Calculated properties

With PET-MAD-S 1.6 (machine-learned potential), we obtain for ordered PbS0.25Se0.75 in Pmmm a volume of 28.9 Å³ per atom.
Calculations on LuGaAl2O6 in C2/m with DFT-r2SCAN (remark: doubtful: it includes the strain energy of another functional's geometry) yield an energy of formation of -3.04 eV per atom.
Calculations on a sheet of CuNiBr4 with vdW-DF-cx yield a net moment of 0.46 μB per atom.
Calculations on Ga2Al2AsP3 in Fmm2 with DFT-PBEsol yield a volume of 20.9 Å³ per atom.
With DFT-PBEsol, we obtain for GaVS4 in Cmmm (at 5 GPa) a lattice constant a of 7.766 Å, a lattice constant b of 8.062 Å, a lattice constant c of 3.364 Å, a density of 3.925 g/cm³, a mean distance to the nearest neighbour of 2.295 Å and a longest distance from Ga to its first shell of neighbours of 2.464 Å.
With DFT-PBEsol, we obtain for dicobalt phosphide in Fm-3m (+2.25% biaxial strain in the (001) plane) a lowest optical phonon at the zone centre (negative if imaginary) of 276.7 cm⁻¹.
With GFN1-xTB (tight binding), we obtain for Ge3Si in P-6m2 (+2% uniaxial strain along [0001], other dimensions held) (remark: without LO-TO splitting) a top optical phonon of 340 cm⁻¹.
Calculations on MgCo2O3 in P3m1 with PET-OMat-S (machine-learned potential) yield a lowest optical phonon at the zone centre (negative if imaginary) of 82.24 cm⁻¹.
With DFT-PBEsol, we obtain for ZrNbCN in R3m (+2% uniaxial strain along [11-20]) a volume of 11.6 Å³ per atom.
With PET-OMat-S (machine-learned potential), we obtain for ordered Hf0.75Zr0.25O2 in C222 a shear modulus (Hill average) of 51.82 GPa, a Young's modulus (Hill average) of 142.0 GPa, a Poisson's ratio (Hill average) of 0.370, a longitudinal speed of sound in a polycrystal of 5.862 km/s, a transverse speed of sound in a polycrystal of 2.659 km/s and an elastic Debye temperature of 368.2 K.
With DFT-PBE, we obtain for PdMn in Pm-3m (at 10 GPa) (remark: without LO-TO splitting) a top optical phonon of 222 cm⁻¹.
Calculations on FeCo3 in Pm-3m with DFT (LDA) yield a density of states within about 0.2 eV of the Fermi level of 1.306 states/eV per atom, a spin polarisation near the Fermi level of -44.83 % and a largest spin moment on one atom of 2.449 μB.
With DFT-PBEsol, we obtain for CrB-type calcium monosilicide in Cmcm (-3% uniaxial strain along [010]) a density of states within about 0.2 eV of the Fermi level of 0.419 states/eV per atom, a mean Fermi velocity of 3.469 10⁵ m/s, an energy relative to the unstrained cell of 6.116 meV/atom and a uniaxial stress, positive in tension of -3.131 GPa.
Calculations on CoNiPAs in Pmm2 with DFT-PBEsol yield a volume of 12.7 Å³ per atom.
With DFT-PBEsol, we obtain for tetragonal zirconium(IV) oxide (at 1.5 GPa) a lowest optical phonon at the zone centre (negative if imaginary) of 127.9 cm⁻¹, a mean electronic relative permittivity of 5.604, a long-wavelength refractive index (mean over directions) of 2.367 and a birefringence (extraordinary less ordinary index) of -0.121. Experimentally, ZrO2 (baddeleyite, P21/c) at ambient pressure has a size of the birefringence of 0.07 (greatest minus least index). Experimentally, ZrO2 (tetragonal, P42/nmc) has a refractive index of 2.05 (film, visible region, approximate). Experimentally, ZrO2 (tetragonal, P42/nmc) at ambient pressure has an electronic permittivity of 4.9 (orientation average).
Calculations on ordered Zr0.25Ti0.75O2 in C222 with HSEsol yield a calculated smallest direct gap of 3.645 eV.
With LAK, we obtain for Lu2TaNbO8 in C2 a calculated band gap of 4.19 eV.
With DFT (LDA), we obtain for a sheet of ordered HfTe1.5Se0.5 a work function of 5.05 eV.
With PET-OMat-S (machine-learned potential), we obtain for Hf3NbO8 in Amm2 (remark: without LO-TO splitting) a top optical phonon of 663 cm⁻¹.
Calculations on a sheet of Li3ScGa2S6 (on the lattice of Li3AlGa2S6) with DFT-PBEsol yield an electron affinity of 4.40 eV.
Calculations on Hf2Ti2C3N in R-3m (+3% uniaxial strain along [0001]) with DFT-PBE yield a volume of 11.4 Å³ per atom.
Calculations on ZnGeO2 in Cmc2_1 with DFT (LDA) yield a mean electron mass of 0.34 electron masses.
With DFT-PBE, we obtain for CoPdB in Fmmm (on the lattice of CoNiB) a net moment of 0.14 μB per atom.
Calculations on SnCdS2 in P4/mmm with DFT-PBE yield a calculated band gap of 0.00 eV.